Computed values

At the HSE06 on r²SCAN geometries level, InGaZnO₄ (space group R3m) doped with 3.1×10²¹ cm⁻³ Sb on 25% of the In sites (Ga and Zn ordered into separate layers, periodic impurities in the neutral charge state, lattice vectors from r2SCAN before doping, SOC off) (remark: not checked against measurements) shows a mean energy of the Sb p level in the conduction band (above the valence band edge) of 6.40 eV, a bottom of the Sb p level in the conduction band (above the valence band edge) of 6.11 eV, a top of the Sb p level in the conduction band (above the valence band edge) of 6.68 eV, a filling of the Sb p level in the conduction band of 0.0 % and a share on Sb of the Sb p level in the conduction band of 39 %.

According to HSE06 on r²SCAN geometries, heavily antimony-doped β-Ga₂O₃ (C2/m) with dopants occupying 8.33% of the gallium sites (3.2×10²¹ atoms/cm³) (ordered neutral dopants, site CN = 6 (O neighbors), undoped-host lattice (r2SCAN), site sym. m, w/o SOC) (remark: not checked against measurements) has a mean energy of the Sb p level in the conduction band (above the valence band edge) of 7.41 eV, a bottom of the Sb p level in the conduction band (above the valence band edge) of 6.79 eV, a top of the Sb p level in the conduction band (above the valence band edge) of 8.11 eV, a filling of the Sb p level in the conduction band of 0.0 % and a share on Sb of the Sb p level in the conduction band of 35 %.